Calculated properties

the intermediate in the aqueous cleavage of the Sn-O bond of Sn(OH)3-OSn(OH)3 (a cluster model of SnO2) by NH2OH (by its O) (3 further explicit waters, etchant at 1 mol/L, a path on which the metal first binds the new group; at this point: with the bond whole and a new group other than water on the metal) was studied in B3LYP-D4/C-PCM, where its Sn-O distance (bond to the leaving group) equals 2.137 Å.